Calculated properties

RuPt (space group P4/nmm) was studied in DFT-PBEsol, where its calculated band gap equals 0.00 eV.
Within DFT-HSE06, RuIr3S8 (space group R-3) is found to have a calculated band gap of 0.00 eV.
The (100) surface of Cs2PbBr4 (space group C2/m) (18.7 Å film) was studied in r2SCAN+D3(BJ), where its calculated band gap equals 3.22 eV.
W3Sn (space group Pm-3n) was studied in DFT-HSE06, where its calculated band gap equals 0.00 eV.
SrNi2Ge2 (space group I4/mmm) was studied in DFT-HSE06, where its calculated band gap equals 0.00 eV. In experiments on it, the band gap is 0 eV (ThCr2Si2 type, a metal, no gap).
Within DFT-HSE06, the (110) face of FePt5Zn4 (space group P4/mmm) (film thickness 6.0 Å) is found to have a calculated band gap of 0.00 eV.
The (100) face of Nb2W8Mo (space group C2/m) (film thickness 15.6 Å) was studied in HSE12, where its calculated band gap equals 0.00 eV.
Within DFT-HSE06, AuCu2InSn4 (space group P-3m1) is found to have a calculated band gap of 0.00 eV.
MgIr2Sn2 (space group P-3m1) was studied in DFT-HSE06, where its calculated band gap equals 0.00 eV.
Within DFT-HSE06, the (001) face of Sr8Ag (space group I4/mmm) (film thickness 8.8 Å) is found to have a calculated band gap of 0.00 eV.
The (001) face of CdGeO3 (space group C2/c) (film thickness 5.3 Å) was studied in N12-SX, where its calculated band gap equals 3.13 eV.
Within DFT-PBEsol, TaVCrC2 (space group R3m) is found to have a calculated band gap of 0.00 eV.
Within HISS, Sr2Ga2Ge (space group C2/m) is found to have a calculated band gap of 0.00 eV.
The (10-10) face of Ti6N2O (space group P-31m) (film thickness 17.8 Å) was studied in vdW-DF3-opt2, where its calculated band gap equals 0.00 eV.
The (100) face of RbLiBr2 (space group Immm) (film thickness 6.4 Å) was studied in DFT-PBEsol, where its calculated band gap equals 3.79 eV.
Zr2PbC MAX phase was studied in HSEsol, where its calculated band gap equals 0.00 eV.
Within DFT-HSE06, Ca5Mg4Y (space group P4/mmm) is found to have a calculated band gap of 0.00 eV.
The (11-20) face of Hf6CN2 (space group P-31m) (film thickness 5.6 Å) was studied in DFT-HSE06, where its calculated band gap equals 0.00 eV.
Within HISS, Ta6Ni7 (space group R-3m) is found to have a calculated band gap of 0.00 eV.
Within DFT-HSE06, the (11-20) surface of Al2NP (space group R3m) (8.7 Å film) is found to have a calculated band gap of 1.52 eV.
Within HSEsol, HfZrNb2N4 (space group P3m1) is found to have a calculated band gap of 0.00 eV.
Within optB88-vdW, a (110) film of IrPtGe4 (about 8 Å thick, with Pd for the outermost Ir) is found to have a calculated band gap of 0.00 eV.
Sn6Te4S5 (space group P1) was studied in OFR2, where its calculated band gap equals 0.00 eV.
Within DFT (LDA), a (110) film of Y2RuCo (ca. 7 Å thick) is found to have a calculated band gap of 0.00 eV.